Computed values

Formula	Space group	System	Functional	Remark	Result
NiSi	Pnma	point defect B_i, under 1 bar each of B2H6 and H2, if no compound forms	RPBE on rescaled r²SCAN geometries	not checked against measurements	log10 of the boron solubility (atoms per host atom) at 100 °C -21.2; log10 of the boron solubility (atoms per host atom) at 400 °C -9.5; log10 of the boron solubility (atoms per host atom) at 800 °C -4.0
wurtzite AlN with In on 16.7% of the cation sites, with the dopants confined to every second basal plane	-	stress-free, Al40In8N48 cell	r2SCAN meta-GGA	the same calculation in r2SCAN+rVV10 missed its lab check	ε∞ perpendicular to c 4.56; optical dielectric constant along the c-axis 4.78
gas-phase CO⁺ formation via e⁻ + Fe(CO)4(NH3) → Fe(CO)3(NH3) + CO⁺ + 2e⁻	-	-	ωB97M-V//ωB97X-D3(BJ)	not checked against measurements; the double hybrid and the other functionals disagree	thermochemical reaction threshold ΔE(0 K) 15.15 eV
fragmentation of gas-phase CF2=CH into neutral C2HF and the atomic fluorine anion upon electron capture	-	parent molecule: 2,2-difluorovinyl radical	ωB97M-V//ωB97X-D3(BJ)	not checked against measurements	thermochemical reaction threshold ΔE(0 K) -0.61 eV